Calculated properties

r2SCAN+rVV10 run on orthorhombic (Pca2_1) Hf₀.₅Zr₀.₅O₂(001) ferroelectric capacitor with Ti-terminated TiN(111) electrodes at zero bias, 8 cation planes thick, ordered alloy, rock-salt TiN strained to fit the film, abrupt single-domain model, polarization counted from cubic fluorite, with Nb in place of all the outermost cations and 1/2 O added for each outermost cation at its top interface, polarized toward the top interface, at the interface that the polarization points away from (remark: not checked against measurements) finished: distance between the film's outermost cation plane and the first electrode plane = 2.79 angstrom, vertical buckling in the electrode's terminating layer at the interface = 0.17 angstrom, areal Bader charge density of the nearer half of the electrode = 6.11 e/nm², average Bader charge of the film's outermost O atoms = -1.40 e, z(outermost O) − z(outermost cations) in the film (z pointing outward) = 1.69 angstrom
ωB97M(2) with measured sublimation enthalpies and rev-vdW-DF2's formation energy of the solid run on the reaction Mo(CO)6(g) + 8 SiHCl3(g) → MoSi2(s) + 6 SiCl4(g) + 6 CO(g) + 4 H2(g) (remark: the same calculation in ωB97M-V missed its lab check) finished: reaction enthalpy at 298 K = 1.54 eV
transition-state theory on r2SCAN+rVV10 run on otherwise bare AlN(101̄0) surface, reaction SiH3* → SiH2* + H* (decomposition of an adsorbed fragment; the group's H moves to a surface Al atom that is three or more bonds from its site, and its Si atom bonds to a surface N atom that is two bonds from its site) at two bonded surface atoms (Al-H and N-SiH3), 1.23 nm² supercell (remark: this method missed its lab check on barriers) finished: log₁₀(k/s⁻¹) for barrier crossing at 1100 °C = 8.1, log₁₀(k/s⁻¹) for barrier crossing at 1350 °C = 8.8, log₁₀(k/s⁻¹) for barrier crossing at 1600 °C = 9.4
PBEsol on r2SCAN geometries run on Mo atom inserted into amorphous MgSiO₃, defect charge +1, EF at mid-gap, mean over cells (lowest-energy site in each) (remark: not checked against measurements; a learned potential made the glass; the glass settled further in some cells) finished: formation energy in the Mo-rich limit (bulk Mo reference) = 4.07 eV, solution energy relative to a free molybdenum atom = -3.05 eV